gaseous [Cu(OMe)]2
functional: ωB97M-V//PBE0-D3(BJ)
ground-spin-state multiplicity: 1

cubic diamond (carbon), copper interstitial (Cu_{i}), charge state +1, free-carrier scattering neglected
functional: HSE06 (partly with r²SCAN force constants) + T-matrix and Boltzmann transport
remark: the same calculation in r2SCAN missed its lab check on dopants that give free carriers; may not be converged in the phonon mesh; from a small supercell, whose images affect the defect strongly
defect concentration giving Δκ_L/κ_L,0 = −10% at 300 K: 5.1e+17 per cm³
defect concentration giving Δκ_L/κ_L,0 = −50% at 300 K: 9.3e+18 per cm³

clean RuAl(110) with adsorbed Cl2, coverage 1.00 per nm², reacted: split into 2 × Cl (on Al and Ru), 1 Cl-Cl bond opened
functional: rev-vdW-DF2
shortest Cl-Ru bond length between adsorbate and surface: 2.48 Å

WO(C2H4)F3(ads) → WOF3(ads) + C2H4(ads) on W(110)
functional: optB88-vdW//rev-vdW-DF2
remark: the same calculation in rev-vdW-DF2 missed its lab check
activation energy (E_a) relative to the adsorbed reactant state: 0.34 eV

[1-10]-axis Σ3 (22-1)/(001) asymmetric tilt CSL boundary in Mo (bcc)
functional: RPBE
remark: not checked against measurements
work of separation: 4.63 J m⁻²

the reaction HMe-amd* → Me-amd* + H* on Co/Si-terminated CoSi(100), HMe-amd: N,N'-dimethylacetamidine, Me-amd: N,N'-dimethylacetamidinate
functional: harmonic transition-state theory on r²SCAN+rVV10//rev-vdW-DF2
remark: the same calculation in rev-vdW-DF2 missed its lab check on barriers; the slab's lower magnetic state isn't used
log10 of the rate constant of the forward reaction in s⁻¹ at 200 °C: 8.5
log10 of the rate constant of the forward reaction in s⁻¹ at 300 °C: 9.5
log10 of the rate constant of the forward reaction in s⁻¹ at 400 °C: 10.2
lg(k_rev/s⁻¹) at 300 °C, site-normalised, unit coverages: 3.6
reactive sticking coefficient at 300 °C (log10): 0.0

reaction SiClCH3* → SiCH3* + Cl* on Si-terminated ZrSi2(021) (axes c < a < b)
functional: r²SCAN+rVV10//rev-vdW-DF2
remark: not checked against measurements
reaction energy for separately adsorbed reactants and products: -0.78 eV

Ga dangling bond (two As and one O neighbours) near the interface of Al2O3 on Ga-terminated GaAs(001), 0.8 Å into the GaAs from interface 1, the upper cation-terminated (001) face of GaAs against Al2O3, total charge 0, reaction: Ga• + HF → Ga-F + H
functional: LC-ωPBE
remark: one path at one site in one model; the released atom ends up bonded, not free; an end point may not be fully relaxed; not checked against measurements
activation energy of the forward reaction: 0.11 eV
barrier height for the reverse reaction: 1.30 eV
reaction energy: -1.18 eV

BN (F-43m), interstitial H, charge -1, no free-carrier scattering, 1e20 defects/cm³
functional: PBEsol (partly with r²SCAN force constants) + T-matrix and Boltzmann transport
remark: the same calculation in r2SCAN missed its lab check on dopants that give free carriers; the defect's scattering is probably a little low
average phonon-defect scattering rate at 3 THz: 0.16 ns⁻¹
average phonon-defect scattering rate at 4 THz: 0.59 ns⁻¹
average phonon-defect scattering rate at 6 THz: 5.3 ns⁻¹
average phonon-defect scattering rate at 8 THz: 120 ns⁻¹
average phonon-defect scattering rate at 12 THz: 150 ns⁻¹
average phonon-defect scattering rate at 16 THz: 95 ns⁻¹

MnP-type NiSi(010) / 7 B atoms nm⁻² / MnP-type NiSi(010), stacking from bottom to top, close-packed rows parallel
functional: r2SCAN
remark: this method missed its lab check; an idealized interface
work of separation along the weakest cleavage plane: 3.43 J m⁻²

CH3C(C)NCHCHN on Al/Ni-terminated NiAl(110)
functional: rev-vdW-DF2
minimum adsorbate–surface C–Ni distance: 1.93 Å
minimum adsorbate–surface C–Al distance: 1.97 Å
minimum adsorbate–surface N–Al distance: 1.89 Å
minimum adsorbate–surface N–Ni distance: 1.97 Å
longest C–C bond in the adsorbed species: 1.50 Å
longest intra-adsorbate C-N bond length: 1.40 Å

hexagonal ruthenium (No. 194), complex formed by two interstitial oxygen atoms, 96-site supercell, O–O distance 2.15 Å, 2 shared host neighbors, each O coordinated by 4 Ru
functional: r2SCAN
relaxation volume difference ΔΩ_rel (pair minus sum of isolated defects): -0.4 Å³
maximum displacement d_max of the host atoms: 0.34 Å
Bader charge on O: -0.95 e
shortest oxygen-ruthenium distance: 1.87 Å

heavily doped InGaZnO4 (R3m) in which 3.1×10²¹ zirconium atoms per cm³ replace 25% of the indium atoms, Ga and Zn on separate crystal planes, periodically arranged neutral dopants, cell fixed to the undoped r2SCAN one, spin-orbit interaction omitted
functional: r2SCAN
remark: the same calculation in HSE06 missed its lab check
optical effective mass of electrons m*_opt: 0.743 m₀
unscreened Drude plasma energy: 2.38 eV

amorphous In-Ga oxide (In:Ga = 3:1), O atom (bonded to 3 In and 1 Ga; 2.70 Å from the defect) at an O vacancy holding one H (charge -1; as H on metal; the missing O was bonded to 3 In and 1 Ga; nearest metals Ga at 1.6 Å, In at 2.3 Å, In at 2.6 Å, In at 3.0 Å and In at 3.6 Å)
functional: r2SCAN
remark: such values missed their lab check; a learned potential made the glass; it may ionize in a larger cell; metals trap two of the electrons, and in HSE06 such forms are almost never as stable as charge +1
C_Q(¹⁷O): 3.24 MHz
quadrupolar asymmetry parameter η_Q: 0.38

alpha-quartz germanium dioxide, hydrogen atom occupying an oxygen lattice site (H_{O})
functional: HSE06
remark: a charge may not be stable; the host's gap may be too narrow; this method missed its lab check
(+1/0) CTL above the VBM: 4.55 eV
(+1/0) CTL below the CBM: 1.30 eV
(0/-1) CTL above the VBM: 4.70 eV
(0/-1) CTL below the CBM: 1.14 eV

single Co adatom on the Cu(100) surface alloy with 25 at.% Sn in the outermost layer
functional: transition-state theory on RPBE with r²SCAN+rVV10's prefactor
remark: not checked against measurements; the adatom is metastable, as it's lower once it enters or rearranges the surface; the added element's arrangement is assumed
Γ_hop per path in the easiest direction at 25 °C: 6800 s⁻¹
Γ_hop per path in the easiest direction at 100 °C: 410000 s⁻¹
Γ_hop per path in the easiest direction at 250 °C: 4.3e+07 s⁻¹
Γ_hop per path in the easiest direction at 400 °C: 5.8e+08 s⁻¹

the reaction CF3C(O)2CHC(CF3)O* → hfac* + O* on Ir(111), hfac: hexafluoroacetylacetonate
functional: RPBE//rev-vdW-DF2
remark: not checked against measurements
reaction energy for separately adsorbed reactants and products: 0.21 eV

gas-phase reaction Ru(PhEt)(C4H6) → Ru(PhEt) + butadiene, C4H6: butadiene, PhEt: ethylbenzene
functional: r²SCAN-D4//PBE0-D3(BJ)
remark: not checked against measurements
BDE_298: 360.8 kJ mol⁻¹

Nb5Pd4P4 (I4/m), r2SCAN structure
functional: LAK + Boltzmann transport with a constant relaxation time
remark: the same calculation in r2SCAN missed its lab check on Hall coefficients for a constant mean free path
295 K ordinary Hall coeff. (low field, B along a, − for electrons, + for holes): 0.910 ×10⁻¹⁰ m³/C
weak-field ordinary Hall constant at 295 K for a c-axis field (positive if hole-like): 11.5 ×10⁻¹⁰ m³/C
orientationally averaged weak-field ordinary Hall coefficient at 295 K: 4.43 ×10⁻¹⁰ m³/C

hexagonal silicon carbide (No. 186), substitutional Al on the C site at the (6,2) double Shockley stacking fault on the (0001) plane, 4H structure, Zhdanov symbol written toward the silicon face, -1 charge state, energy zero at its cubic site in the bulk on the lower-energy side of the polar stacking fault
functional: HSE06 on r²SCAN geometries (VASP)
remark: not checked against measurements; uncertain by about 0.01 eV from the potential step across the fault
site energy ΔE in a cubic stacking environment, 0.9 Å from the centre of the planar defect towards the cation-terminated face: 0.069 eV
relative defect energy ΔE at a cubic (k) site 1.6 Å from the fault mid-plane towards the anion-polar face: 0.139 eV
site energy ΔE in a cubic stacking environment, 3.5 Å from the centre of the planar defect towards the cation-terminated face: 0.019 eV

monoclinic IGZO (No. 10), silicon atom occupying a gallium lattice site (Si_{Ga}), Ga and Zn ordered in rows, charge +1, Cs symmetry, local vibrational mode: the highest of 4, mainly a stretch of O-Si
functional: r2SCAN
fraction of the mode's kinetic energy on one O atom 1.64 Å from the defect Si atom: 0.51
fractional contribution of the defect's silicon atom to the kinetic energy of the mode: 0.42
fraction of the mode's kinetic energy on one O atom 1.66 Å from the defect Si atom: 0.02

SO2 + H⁺ + 2e⁻ channel in the electron ionization of gas-phase HSO2
functional: CCSD(T)//ωB97X-D3(BJ)
remark: not checked against measurements
thermodynamic threshold energy at 0 K: 14.29 eV

hexagonal ZrPtAl (No. 189), crystal structure from r2SCAN
functional: r²SCAN + SOC + Boltzmann transport with a constant mean free path
remark: the same calculation in r2SCAN missed its lab check; so anisotropic that a polycrystal's value can lie far from the mean
Hall carrier concentration n_H at 295 K (from the magnitude of the mean R_H): 0.905 ×10²² cm⁻³
Hall mobility at 295 K normalized to a 1 nm mean free path: 3.67 cm²/(V s)

amorphous Al2O3 surface bearing 7.2 OH groups per nm², inhibitor layer of 1,3-dimethylimidazol-2-ylidene (bound by IMe → IMe*), in-plane cell area 1.11 nm²
functional: ωB97M-V//r²SCAN+rVV10
remark: r2SCAN+rVV10 missed its lab check on layers' densities and losses; one more molecule would fit; one patch of a glass that a learned potential made; the slab has a lower form
incremental reaction energy per molecule from 0 to 0.9 molecules per nm²: -1.94 eV
incremental reaction energy per molecule from 0.9 to 1.8 molecules per nm²: -0.73 eV

monoclinic hafnium oxide (No. 14), complex of the nitrogen interstitial and a silicon atom occupying a hafnium lattice site (N_{i}–Si_{Hf}), ground-state configuration in each charge state
functional: DD-r²SCAN
remark: the supercell may bias an open shell's anisotropy; not checked against measurements
rate of change of the formation energy with equibiaxial tensile strain in (001), charge +2, Fermi level at the top of the valence band: -94 meV/%
strain sensitivity of the charged-state formation energy at the VBM, q = +2, uniaxial tensile stress along [100], signed per unit tensile strain: 72 meV/%

vacancy of S beside a vacancy of S in the same plane in free-standing monolayer WSSe (Janus 2H)
functional: r²SCAN+rVV10
remark: such values missed their lab check
(0/-1) CTL above the VBM: 1.62 eV
(0/-1) CTL below the CBM: 0.23 eV
vacuum-aligned ε(0/-1): -4.04 eV

surface reaction CC(C)NH2_ads → CCNH2_ads + C_ads over Co(0001)
functional: optB88-vdW//rev-vdW-DF2
remark: not checked against measurements
reaction energy for separately adsorbed reactants and products: 0.35 eV

amorphous In-Ga-Zn-O (In:Ga:Zn = 2:2:1), In atom (bonded to 6 O at 2.13 to 2.35 Å), undefected host, quenched structure no. 3
functional: LAK on r²SCAN geometries
remark: such values missed their lab check, which had only other elements; a learned potential made the glass
¹¹⁵In quadrupolar coupling constant C_Q: 136 MHz

(0001) surface of β-Si3N4 with OH and NH coverages of 6.0 and 6.0 nm⁻², ordered monolayer of the silanetriol C4H12O3Si (O-H* + R-Si(OH)3 → O-Si(OH)2R* + H2O, R = butyl)
functional: optB88-vdW on rev-vdW-DF2 geometries
remark: this kind of calculation missed its lab check; the silanes aren't cross-linked
packing density with the lower energy per molecule (2 vs. 4): 2.00 molecules/nm²

gaseous GaEt2⁺, singlet, cation of: diethylgallium
functional: ωB97X-D3(BJ)
net Hirshfeld charge on the Ga atom: 0.82 e
Hirshfeld charge on each ethyl group: 0.09 e

gaseous Ni(MeCp)H, name: hydrido(methylcyclopentadienyl)nickel
functional: ωB97M-V//ωB97X-D3(BJ)
remark: spin-contaminated
C 2p character of the orbital vacated on vertical ionization: 70 %
Ni 3d character of the orbital vacated on vertical ionization: 12 %
H 1s character of the orbital vacated on vertical ionization: 8 %
Ni 4s character of the orbital vacated on vertical ionization: 8 %
hole-orbital RMS radius (vertical ionisation): 2.0 Å

the gas-phase ion-pair formation e⁻ + SnCl3(NH2) → SnCl2(NH2)⁺ + Cl⁻ + e⁻
functional: PBE0-D3(BJ)//ωB97X-D3(BJ)
remark: not checked against measurements
thermodynamic threshold energy at 0 K: 8.04 eV